First-principles data

An Ir-for-Ga substitution in GaN (charge +2, no free-carrier scattering, averaged over directions) was studied in PBEsol (partly with r²SCAN force constants) + T-matrix and Boltzmann transport (remark: the same calculation in r2SCAN missed its lab check on dopants that give free carriers; the defect's scattering is probably a little low; from a small supercell, whose images affect the defect strongly), where its n_defect for a 10% reduction in κ_L at 300 K equals 2.4e+18 per cm³ and its n_defect for a 50% reduction in κ_L at 300 K equals 4.3e+19 per cm³.
Sr on C's site in 3C-SiC (F-43m) (charge +4, no free-carrier scattering) was studied in r²SCAN + T-matrix and Boltzmann transport (remark: this method missed its lab check on dopants that give free carriers; the defect's scattering is probably a little low; rough, as an atom is too loosely held to be harmonic), where its n_defect for a 10% reduction in κ_L at 300 K equals 2.4e+18 per cm³ and its n_defect for a 50% reduction in κ_L at 300 K equals 3.8e+19 per cm³.
A B-for-Be substitution in bromellite (BeO) (charge -1, B relaxed off the site, no free-carrier scattering, averaged over directions) was studied in HSE06 (partly with r²SCAN force constants) + T-matrix and Boltzmann transport (remark: the same calculation in r2SCAN missed its lab check on dopants that give free carriers; the defect's scattering is probably a little low), where its n_defect for a 10% reduction in κ_L at 300 K equals 5e+18 per cm³ and its n_defect for a 50% reduction in κ_L at 300 K equals 5.5e+19 per cm³.
Co on Al's site in α-Al2O3 (R-3c) (charge -1, 3 unpaired electrons, no free-carrier scattering, averaged over directions) was studied in r²SCAN + T-matrix and Boltzmann transport (remark: this method missed its lab check on dopants that give free carriers; the defect's scattering is probably a little low; leaves out scattering by the defect's spin or reorientation), where its n_defect for a 10% reduction in κ_L at 300 K equals 4.7e+19 per cm³.
The O interstitial in beta-Si3N4 (charge -2, no free-carrier scattering, averaged over directions) was studied in PBEsol (partly with r²SCAN force constants) + T-matrix and Boltzmann transport (remark: the same calculation in r2SCAN missed its lab check on dopants that give free carriers; the defect's scattering is probably a little low; this method makes the pure crystal's conductivity far too high; a defect's relative effect may be much too large), where its n_defect for a 10% reduction in κ_L at 300 K equals 9.1e+18 per cm³ and its n_defect for a 50% reduction in κ_L at 300 K equals 1.4e+20 per cm³.
A C-for-O substitution in monoclinic HfO2 (threefold O site, charge +4, C relaxed off the site, like an interstitial beside a vacancy, no free-carrier scattering, averaged over directions) was studied in r²SCAN + T-matrix and Boltzmann transport (remark: this method missed its lab check on dopants that give free carriers; the defect's scattering is probably a little low; the host's anharmonic force constants fit less well than usual), where its n_defect for a 10% reduction in κ_L at 300 K equals 2e+19 per cm³ and its n_defect for a 50% reduction in κ_L at 300 K equals 3e+20 per cm³.
An In-for-Zn substitution in ZnO (charge +1, no free-carrier scattering, averaged over directions) was studied in HSE06 (partly with r²SCAN force constants) + T-matrix and Boltzmann transport (remark: the same calculation in r2SCAN missed its lab check on dopants that give free carriers; the defect's scattering is probably a little low), where its n_defect for a 10% reduction in κ_L at 300 K equals 3.1e+19 per cm³ and its n_defect for a 50% reduction in κ_L at 300 K equals 5.5e+20 per cm³.
Within PBEsol (partly with r²SCAN force constants) + T-matrix and Boltzmann transport, a Ta-for-Ga substitution in β-Ga2O3 (octahedral Ga site, charge +2, no free-carrier scattering, averaged over directions) (remark: the same calculation in r2SCAN missed its lab check on dopants that give free carriers; the defect's scattering is probably a little low) is found to have a n_defect for a 10% reduction in κ_L at 300 K of 2.3e+19 per cm³ and a n_defect for a 50% reduction in κ_L at 300 K of 4.4e+20 per cm³.
A vacancy on the As sublattice of GaAs (charge +1, no free-carrier scattering) was studied in PBEsol (partly with r²SCAN force constants) + T-matrix and Boltzmann transport (remark: the same calculation in r2SCAN missed its lab check on dopants that give free carriers; the defect's scattering is probably a little low; a lower structure may have been missed; this charge state may not be the stable one), where its n_defect for a 10% reduction in κ_L at 300 K equals 2.3e+18 per cm³ and its n_defect for a 50% reduction in κ_L at 300 K equals 4.4e+19 per cm³.
The W interstitial in AlN (neutral, averaged over directions) was studied in HSE06 (partly with r²SCAN force constants) + T-matrix and Boltzmann transport (remark: the same calculation in r2SCAN missed its lab check; from a small supercell, whose images affect the defect strongly), where its n_defect for a 10% reduction in κ_L at 300 K equals 1.6e+18 per cm³ and its n_defect for a 50% reduction in κ_L at 300 K equals 2.2e+19 per cm³.
A vacancy on In's site in zinc-blende InAs (F-43m) (charge -3, no free-carrier scattering) was studied in r²SCAN + T-matrix and Boltzmann transport (remark: this method missed its lab check on dopants that give free carriers; the defect's scattering is probably a little low; the host's gap nearly or wholly closes in this functional; a lower structure may have been missed; this charge state may not be the stable one), where its n_defect for a 10% reduction in κ_L at 300 K equals 3e+18 per cm³ and its n_defect for a 50% reduction in κ_L at 300 K equals 4.4e+19 per cm³.
A Ru-for-Al substitution in AlAs (charge +1, no free-carrier scattering) was studied in r²SCAN + T-matrix and Boltzmann transport (remark: this method missed its lab check on dopants that give free carriers; the defect's scattering is probably a little low), where its n_defect for a 10% reduction in κ_L at 300 K equals 5.4e+18 per cm³ and its n_defect for a 50% reduction in κ_L at 300 K equals 7.4e+19 per cm³.
Within HSE06 (partly with r²SCAN force constants) + T-matrix and Boltzmann transport, a Ti-for-Zn substitution in ZnInGaO4 (R3m) (ordered model, charge +2, no free-carrier scattering, averaged over directions) (remark: the same calculation in r2SCAN missed its lab check on dopants that give free carriers; the defect's scattering is probably a little low; the real, disordered material conducts heat much less well) is found to have a n_defect for a 10% reduction in κ_L at 300 K of 5.8e+19 per cm³.
The As interstitial in BN (F-43m) (charge +3, no free-carrier scattering) was studied in r²SCAN + T-matrix and Boltzmann transport (remark: this method missed its lab check on dopants that give free carriers; the defect's scattering is probably a little low), where its n_defect for a 10% reduction in κ_L at 300 K equals 1.5e+18 per cm³ and its n_defect for a 50% reduction in κ_L at 300 K equals 2.5e+19 per cm³.
Zr on Si's site in zinc-blende GeSi (F-43m) (ordered model, neutral, Zr relaxed off the site) was studied in HSE06 (partly with r²SCAN force constants) + T-matrix and Boltzmann transport (remark: the same calculation in r2SCAN missed its lab check; from a small supercell, whose images affect the defect strongly; the real, disordered material conducts heat much less well), where its n_defect for a 10% reduction in κ_L at 300 K equals 1.2e+18 per cm³ and its n_defect for a 50% reduction in κ_L at 300 K equals 2.2e+19 per cm³.
A H-for-As substitution in cubic BAs (charge -1, 1 unpaired electron, H relaxed off the site, no free-carrier scattering) was studied in r²SCAN + T-matrix and Boltzmann transport (remark: this method missed its lab check on dopants that give free carriers; leaves out scattering by the defect's spin or reorientation), where its n_defect for a 10% reduction in κ_L at 300 K equals 3.3e+17 per cm³ and its n_defect for a 50% reduction in κ_L at 300 K equals 3.3e+18 per cm³.
The Al interstitial in cubic diamond (C) (charge -1, no free-carrier scattering) was studied in HSE06 (partly with r²SCAN force constants) + T-matrix and Boltzmann transport (remark: the same calculation in r2SCAN missed its lab check on dopants that give free carriers; from a small supercell, whose images affect the defect strongly), where its n_defect for a 10% reduction in κ_L at 300 K equals 9.9e+17 per cm³ and its n_defect for a 50% reduction in κ_L at 300 K equals 1.3e+19 per cm³.
Ca on Ge's site in diamond-cubic Ge (Fd-3m) (charge -2, Ca relaxed off the site, like an interstitial beside a vacancy, no free-carrier scattering) was studied in HSE06 (partly with r²SCAN force constants) + T-matrix and Boltzmann transport (remark: the same calculation in r2SCAN missed its lab check on dopants that give free carriers; from a small supercell, whose images affect the defect strongly), where its n_defect for a 10% reduction in κ_L at 300 K equals 3.2e+18 per cm³ and its n_defect for a 50% reduction in κ_L at 300 K equals 5.4e+19 per cm³.
W on Al's site in zinc-blende AlP (F-43m) (charge +1, 2 unpaired electrons, no free-carrier scattering) was studied in r²SCAN + T-matrix and Boltzmann transport (remark: this method missed its lab check on dopants that give free carriers; the defect's scattering is probably a little low; leaves out scattering by the defect's spin or reorientation), where its n_defect for a 10% reduction in κ_L at 300 K equals 1.6e+18 per cm³ and its n_defect for a 50% reduction in κ_L at 300 K equals 4.2e+19 per cm³.
In on B's site in zinc-blende BP (F-43m) (neutral) was studied in PBEsol (partly with r²SCAN force constants) + T-matrix and Boltzmann transport (remark: the same calculation in r2SCAN missed its lab check; from a small supercell, whose images affect the defect strongly), where its n_defect for a 10% reduction in κ_L at 300 K equals 1.3e+18 per cm³ and its n_defect for a 50% reduction in κ_L at 300 K equals 2.6e+19 per cm³.
Within PBEsol (partly with r²SCAN force constants) + T-matrix and Boltzmann transport, a Pb-for-In substitution in InP (charge +1, no free-carrier scattering) (remark: the same calculation in r2SCAN missed its lab check on dopants that give free carriers; the defect's scattering is probably a little low) is found to have a n_defect for a 10% reduction in κ_L at 300 K of 4e+18 per cm³ and a n_defect for a 50% reduction in κ_L at 300 K of 9e+19 per cm³.
A Cu-for-Mg substitution in MgO (charge -1, no free-carrier scattering) was studied in HSE06 (partly with r²SCAN force constants) + T-matrix and Boltzmann transport (remark: the same calculation in r2SCAN missed its lab check on dopants that give free carriers; the defect's scattering is probably a little low), where its n_defect for a 10% reduction in κ_L at 300 K equals 4.1e+19 per cm³ and its n_defect for a 50% reduction in κ_L at 300 K equals 6.4e+20 per cm³.
Within PBEsol (partly with r²SCAN force constants) + T-matrix and Boltzmann transport, an Al-for-In substitution in bixbyite In2O3 (S6-symmetric In site, charge +2, no free-carrier scattering) (remark: the same calculation in r2SCAN missed its lab check on dopants that give free carriers; the defect's scattering is probably a little low; rough, as an atom is too loosely held to be harmonic) is found to have a n_defect for a 10% reduction in κ_L at 300 K of 2.1e+19 per cm³ and a n_defect for a 50% reduction in κ_L at 300 K of 3.7e+20 per cm³.
Within r²SCAN + T-matrix and Boltzmann transport, Mg on Ga's site in zinc-blende GaSb (F-43m) (charge -1, no free-carrier scattering) (remark: this method missed its lab check on dopants that give free carriers; the defect's scattering is probably a little low) is found to have a n_defect for a 10% reduction in κ_L at 300 K of 1.3e+19 per cm³ and a n_defect for a 50% reduction in κ_L at 300 K of 2e+20 per cm³.